Calculated properties

Q: What does DFT-LDA give for ZrTiZn (I4mm) (on the lattice of ZrTiAg)?
A: The electronic DOS in a window of about ±0.2 eV centered on the Fermi energy is 1.331 states/eV per atom and the mean carrier speed at the Fermi energy is 2.351 10⁵ m/s.